- hydroxylated α-cristobalite SiO2(101) (single silanols, 4.9 OH/nm²), band of the Si-O stretch of O bonded to Mo and Si (mixed with the Mo-O stretch of O bonded to Mo and Si; one mode per cell) at the reacting site after the step O-MoCl4* + BEt3 → O-MoEtCl3* + BEt2Cl (earlier: MoCl5 binds at O-H and loses Cl as HCl), lateral cell size 1.6 nm²: DFT (PBEsol) (remark: not checked against measurements; the product may have lower forms) infrared intensity (per cell, field normal to the surface) 490 km/mol
- HfO2(-111) (monoclinic, clean surface), surface Hf atom (bonded to 6 O, and to I of the adsorbate; 1.4 Å below the adsorbate-free surface's top heavy atom; one of 4 alike) beside reacted TiI4 (split into I3Ti (on Hf and O) and I (on Hf)), areal coverage of 0.76 per square nanometer: r²SCAN+rVV10 (remark: other products may be lower) shortest bond length Hf-O 2.01 Å, longest bond length Hf-O 2.22 Å, bond length Hf-I (to the adsorbate) 3.21 Å
- clean (10-10) face of AlN, reaction H2O(g) → OH* + H* (dissociative adsorption; OH goes to the Al atom and H to the N atom) at two top atoms that face each other across a trough (bare Al and bare N), 1.23 nm² slab cell: r²SCAN+rVV10 (remark: this method missed its lab check on barriers; no saddle was found) activation barrier (from the start of the path) 0.00 eV
- the reaction N2* → 2 N* on Al-terminated Ni2Al3(10-11): harmonic transition-state theory on rev-vdW-DF2 (remark: this method missed its lab check on barriers) log10 of the forward rate constant in s⁻¹ (200 °C) 1.5, log10 of the forward rate constant in s⁻¹ (300 °C) 3.5, log10 of the forward rate constant in s⁻¹ (400 °C) 5.0, log10 of the backward rate constant in s⁻¹ (300 °C, per site at unit coverages) -22.9, log10 of the reaction probability per collision from the gas (300 °C) -2.6
- Al6Re [Cmcm], interstitial N next to a vacancy of Al, vacancy on the 8f Al site, in a hole beside the vacant site: r2SCAN meta-GGA (remark: only metastable, as the same atoms are lower as a pair) relaxation volume (224-site supercell) 5.6 Å³, distance from the defect atom to the nearest Al atom 1.81 Å, distance from the N defect atom to the center of the vacant site 2.29 Å
- H in place of one Al atom 2.7 Å below the Al-terminated γ-TiAl(110) surface, indices of the four-atom cell, H sits at the side of the vacancy, whose formation is included: BEEF-vdW on rescaled rev-vdW-DF2 geometries (remark: the same calculation in rev-vdW-DF2 missed its lab check on pure metals) substitution energy (H taken from gaseous ½ H2, Al returned to solid Al) 2.31 eV, segregation energy (from the like site 5.5 Å deep, negative if this site is favored) 0.08 eV
- cubic BN, B vacancy complexed with Si at the B position, charge 0, Cs symmetry, atom: the defect's Si, with 4 N as neighbours: r2SCAN meta-GGA on-site force constant (stiffest axis, with all other atoms held) 56.3 eV/Å², on-site force constant (middle axis, with all other atoms held) 46.8 eV/Å², on-site force constant (softest axis, with all other atoms held) 38.7 eV/Å²
- amorphous oxide of In and Ga in the atomic ratio 1:5, Ga atom (neighbours O at 1.81, 1.89 and 1.89 Å; H at 1.59 Å; nearest metal Ga at 3.12 Å; 1.59 Å from the defect) at an O vacancy holding one H (charge +1; as H on metal; the missing O was bonded to 3 Ga; nearest metals Ga at 1.8 Å, Ga at 1.9 Å, Ga at 2.2 Å, Ga at 3.6 Å and Ga at 3.8 Å): r²SCAN ΔSCF (remark: not checked against measurements; a learned potential made the glass; without the cell's charged background, about 0.2 eV higher per unit of positive charge) core-level Ga 2p binding-energy shift (relative to its element's mean in the defect-free film) 0.22 eV
- gaseous GeCl3(O2CH), name: trichloro(formato)germane: CCSD(T)//ωB97X-D3(BJ) (remark: not checked against measurements) vertical ionization energy 11.45 eV, adiabatic ionization energy 10.65 eV, vertical electron affinity 0.28 eV, adiabatic electron affinity 1.78 eV, anion vertical detachment energy 3.61 eV
- Ge, substitutional Sb complexed with substitutional Al, at the measured lattice, charge 0, C3v symmetry, local vibrational mode: the 2nd highest of 2, mainly a stretch of Sb-Al: r2SCAN meta-GGA harmonic wavenumber 340 cm-1, harmonic wavenumber (64-site cell, one k-point) 331 cm-1
- amorphous In-Ga-Zn oxide (In:Ga:Zn = 2:3:1), Ga atom (bonded to 4 O; 2.28 Å from the defect) at an O vacancy holding one H (charge -1; as H on metal; the missing O was bonded to 2 In and 1 Ga; nearest metals In at 1.6 Å, Ga at 2.4 Å, In at 2.4 Å, Ga at 2.8 Å and Zn at 3.1 Å): r2SCAN meta-GGA (remark: such values missed their lab check; a learned potential made the glass; metals trap two of the electrons, and in HSE06 such forms are almost never as stable as charge +1; the sign means little, as η is near 1) quadrupole coupling C_Q of ⁷¹Ga -11.1 MHz, field-gradient asymmetry η 0.94
- an extra Ru atom in amorphous TeO2, Fermi level at mid-gap: r²SCAN+rVV10 on r²SCAN geometries (remark: not checked against measurements; a learned potential made the glass) most stable charge state 1 e
- HfZrO4 [Pc], N on O's site next to Ta on Hf's site, polar orthorhombic phase, Hf and Zr in alternate (001) planes, charge -2, on the O site with 2 Hf at 2.13 to 2.25 Å and 2 Zr at 2.13 to 2.26 Å, atom: Ta with 1 N at 1.98 Å and 5 O at 2.06 to 2.23 Å, part of the defect: r²SCAN ΔSCF (remark: such values missed their lab check, which had only other elements; the frozen core may make Ta's shifts 10 to 20% too large) core-level Ta 4f binding-energy shift (relative to Ta on Hf's site at charge +1) -3.01 eV, initial-state part of the Ta 4f shift (relative to Ta on Hf's site at charge +1) -2.40 eV, final-state (screening) part of the Ta 4f shift (relative to Ta on Hf's site at charge +1) -0.61 eV
- Al substituting for Ti at the coincidence interface of C54 TiSi2(001) with bcc Ta(110), most stable site, one solute atom per 1.18 nm², matched at 6:15 surface cells, rotated by 10.7°, Ta strained by 1.6% and 0.2%, with a the shortest axis and c the longest: r2SCAN meta-GGA (remark: an idealized interface, with no sites tried inside the Ta) shortest Al-Si distance from the solute 2.51 Å, shortest Al-Ta distance from the solute 2.71 Å, shortest Al-Ti distance from the solute 2.88 Å, Bader charge of the Al solute 1.21 e, Voronoi volume of the Al solute 16.1 Å³
- the gas-phase ligand exchange GeH2(CH3)2 + Al(CH3)3 → GeH(CH3)3 + AlH(CH3)2: CCSD(T)//ωB97X-D3(BJ) (remark: not checked against measurements) reaction enthalpy at 298 K 9.8 kJ/mol
- Si, vacancy complexed with substitutional Bi, charge 0, spin 1/2, about Cs symmetry, nucleus: Si with 4 Si at 2.36 Å, 3.84 Å from the atom with the most spin, mean of 2 alike: r²SCAN on HSE06 geometries (remark: the ground state is unsure; may be spin-contaminated; the isotropic part lacks core polarization) isotropic ²⁹Si hyperfine coupling a -26.3 MHz, axial ²⁹Si hyperfine coupling b (A∥ = a + 2b) -4.27 MHz
- a 6-layer stack of MoS2 in AbA CaC AbA CaC AbA BcB stacking, sites lettered from the bottom, anions in capitals: rev-vdW-DF2 (remark: not checked against measurements) mean electrostatic potential at layer 2's atoms minus layer 1's (from the bottom) 70.4 mV, mean electrostatic potential at layer 3's atoms minus layer 2's (from the bottom) -60.4 mV, mean electrostatic potential at layer 4's atoms minus layer 3's (from the bottom) 60.6 mV, mean electrostatic potential at layer 5's atoms minus layer 4's (from the bottom) -62.4 mV, mean electrostatic potential at layer 6's atoms minus layer 5's (from the bottom) -71.6 mV
- EtSH adsorbed on bare β-Si3N4(10-10), molecularly adsorbed at 0.76 per nm²: ωB97M-V//r²SCAN+rVV10 (remark: not checked against measurements) adsorption energy (negative if bound) -1.81 eV
- amorphous InGaZnO4 with 6.9 OH per nm², reaction O-H* + ZnMe2 → O-ZnMe* + CH4 (first ligand exchange), 1.16 nm² cell: r²SCAN+rVV10 (remark: this method missed its lab check on barriers; one patch of a glass that a learned potential made) activation barrier (from the adsorbed state) 0.62 eV, transition-state energy (relative to the separated reactants) -0.41 eV, reverse barrier (from the adsorbed products) 1.11 eV, overall barrier (largest rise from any state to a later one, desorption included) 0.62 eV
- NH2 on Ru(10-15) + 2.4 Me-amd/nm² precoverage, 1.69 nm² cell, Me-amd: N,N'-dimethylacetamidinate: rev-vdW-DF2 net Bader charge on the adsorbate -0.39 e, work function change on adsorption -0.13 eV, highest harmonic wavenumber of the adsorbate 3436 cm-1
- alpha-Al2O3 [R-3c], In on Al's site, net spin 0 μB at charge 0 and 1 μB at charge -1: DD-r²SCAN (remark: one charge is never the lowest (negative U); from an extrapolated curve; such barriers missed their lab check, and real ones can be far lower) classical capture barrier from the configuration-coordinate curves (electron capture at charge 0) 0.01 eV, Marcus capture barrier (electron capture at charge 0) 0.01 eV
- Se replacing a dangling-bond N atom whose back-bonds go to two Ga and one Al, near an interface of Si3N4 on polar Al0.25Ga0.75N, d = 1.1 Å into Al0.25Ga0.75N, interface 2: N-polar Al0.25Ga0.75N(000-1)/Si3N4: HISS (remark: one site in one model; a metastable level in HSE06; the carrier is trapped on other atoms nearby; the same calculation in HSE06 missed its lab check) transition level above valence band of Al0.25Ga0.75N (-1/-2) 4.17 eV
- clean Mo(110) surface, band of the symmetric C-H stretch of CH3 bonded to three Mo (one mode per cell) at the reacting site after the step OMe* → O* + CH3* (earlier: OMe is adsorbed alone), lateral cell size 1.1 nm²: DFT (PBEsol) (remark: the product may have lower forms) mean length of the stretching bonds 1.143 Å
- 4H-SiC [P63mc], Si on C's site next to Ti on Si's site, 4H polytype, charge +1, spin 1/2, on the quasi-cubic site of C and the quasi-cubic site of Si, about C3v symmetry, nucleus: Ti with 4 C at 1.97 to 2.16 Å and 4 Si at 2.49 to 2.57 Å, part of the defect, 2.49 Å from the atom with the most spin: DD-PBE0 on HSE06 geometries net spin on the atom (in its Voronoi cell) 0.196 electrons
- GaAl7N8 [Cm], Na at the Ga position, chemically ordered alloy, elemental reservoirs (Δμi = 0 for all species): HSE06 hybrid DFT (remark: not checked against measurements) formation energy with Fermi level in mid gap 4.04 eV, most stable charge with Fermi level in mid gap -2 e, formation energy with Fermi level at valence band top (charge +1) 5.26 eV, formation energy with Fermi level at valence band top (charge 0) 6.11 eV, formation energy with Fermi level at valence band top (charge -1) 7.43 eV, formation energy with Fermi level at valence band top (charge -2) 9.27 eV
- H-transfer step from adsorbed CH3CH2OH to the Pt(111) surface, CH3CH2OH* → CH3CH2O* + H*: harmonic transition-state theory on rev-vdW-DF2 (remark: this method missed its lab check on barriers) log10 of the forward rate constant in s⁻¹ (200 °C) 5.1, log10 of the forward rate constant in s⁻¹ (300 °C) 6.4, log10 of the forward rate constant in s⁻¹ (400 °C) 7.3, log10 of the backward rate constant in s⁻¹ (300 °C, per site at unit coverages) 9.8, log10 of the reaction probability per collision from the gas (300 °C) -4.4
- monoclinic ZrO2 [P2_1/c], Se at the O position, O site surrounded by 3 Zr atoms averaging 2.09 Å away, m_tot(q = +8) = 0 μB, m_tot(q = +7) = 1 μB: HISS + one-dimensional multiphonon theory with HSE06 coupling (remark: it has rearranged away from the named sites; one charge is never the lowest (negative U); an unsure charge correction; one vibration describes it poorly; from an extrapolated curve; other routes probably dominate; depends on where the coupling is taken; such values missed their lab check badly, and real capture can be far faster) direct multiphonon capture cross-section at 300 K (electron capture at charge +8) 1.6e-22 cm²
- fragmentation of adsorbed SiH2Cl2 into adsorbed SiHCl2 and one hydrogen adatom on the Si-terminated (111) face of C54 TiSi2 precovered with iodine at an areal density of 5.9 atoms/nm², simulation cell of 1.36 nm² in the surface plane: harmonic transition-state theory on rev-vdW-DF2 (remark: this method missed its lab check on clean surfaces' barriers; the surface itself rearranges; an adsorbed state may be short-lived; the layer has a lower arrangement that the search missed; counts from the reactant's rearranged layer; the top may be too high, as its layer is in a higher form than the reactant's) log10 of the backward rate constant in s⁻¹ (300 °C, per site at unit coverages) 3.9
- Nb4N3 [I4/mmm], V migration by the vacancy mechanism, on Nb's site, paired with a vacancy of Nb: r2SCAN meta-GGA (remark: this method missed its lab check) activation energy of diffusion at a fixed vacancy concentration 3.32 eV
- Pd at the Σ9 (111)/(-1-15)[1-10] ATGB of fcc Cu, solute coverage of one atom per 1.00 nm²: DFT (PBEsol) (remark: only its sign in r2SCAN was checked against measurements) Rice-Wang change in the work of separation per solute atom (negative if embrittling) (solute left where the cleavage finds it) 0.10 eV
- a shorted capacitor of polar (Pca21) ZrO2 (001) between Ti-ended TiN(111) electrodes, 8 cation planes thick, rock-salt TiN strained to fit the film, abrupt single-domain model, polarization counted from cubic fluorite, with 1/2 O removed for each outermost cation at its top interface, polarized toward the top interface: TASK on r²SCAN+rVV10 geometries (remark: not checked against measurements; a band edge is near the Fermi level in r2SCAN+rVV10, so carriers may spill into the film) out-of-plane electric field in the film (negative if it opposes the polarization) -5.2 MV/cm
- elementary step Al(N(CH3)2)(acac)_ad → Al(acac)_ad + N(CH3)2_ad on the Al/Ru-terminated (110) face of RuAl, acac: acetylacetonate: r²SCAN+rVV10//rev-vdW-DF2 (remark: this method puts whole depositions too far uphill; the slab's lower magnetic state isn't used) reaction energy (each species adsorbed separately) 0.62 eV